Simulation summary

the aqueous cleavage of the Si-N bond of Si(OH)3-NHSiH3 (a cluster model of silicon nitride) by F⁻, 4 further explicit waters, etchant at 1 mol/L, associative path by ωB97M-V/SMD//B3LYP-D4 (remark: this method missed its lab check) => electronic energy of the third intermediate relative to the separated reactants (adduct) -34.3 kJ/mol, electronic energy of the fourth transition state relative to the separated reactants (Si-N breaks) -30.9 kJ/mol, electronic energy of the product complex relative to the separated reactants -71.2 kJ/mol